Calculated properties

Compound & Space group & System & Method & Remark & Result \\
\hline
cleavage of Si-C in SiF3-CH2OH(aq) under acid hydrolysis by H3O⁺, cluster model of an as-deposited or plasma-exposed low-k dielectric film & - & 3 additional explicit H₂O, etchant at 1 mol L⁻¹, associative reaction path & r2SCAN-D4/SMD//B3LYP-D4 & this method missed its lab check; probably too high, as the hydronium must stay beside the bond & Gibbs energy barrier at 25 °C (largest rise from the reactants or any minimum reached first) 145.2 kJ/mol; log10 of the Eyring rate per bond in s⁻¹ (25 °C, 1 mol/L of etchant) -12.7 \\
Si2N2O (amorphous) & - & reaction Si-N + H2S → Si-SH + H-N of one molecule with one Si-N bond, a single 1.75 Å bond taken as typical, Si under attack has 1 Si–O and 3 Si–N bonds, leaving N bridges 3 Si with angles of 87° and 134° to the attacked bond & transition-state theory on r2SCAN+rVV10 & not checked against measurements; a learned potential made the glass; the attacked bond doesn't fully break; no tunnelling or back reaction & log10 of the prefactor in s⁻¹ (including the zero-point term, 900 °C) 12.5 \\
cristobalite-like GeSe2 & I-42d & Sc on Ge's site & r2SCAN+rVV10 & - & Bader charge of the Sc atom (defect charge +1) 1.77 e; Bader charge of the Sc atom (defect charge -1) 1.75 e \\
substitutional gallium (Ga_Hf) near the interface in an amorphous HfO2-on-In3GaZn2O8 stack, both layers amorphous & - & 1.2 Å into the amorphous HfO2 from interface 2, at a site bonded to 6 O, Fermi level at the VBM of amorphous In3GaZn2O8, against α-Ga and hcp Hf & r2SCAN meta-GGA & one site in one model; not checked against measurements & formation energy (charge +1) 6.10 eV; formation energy (charge 0) 7.05 eV; formation energy (charge -1) 7.55 eV \\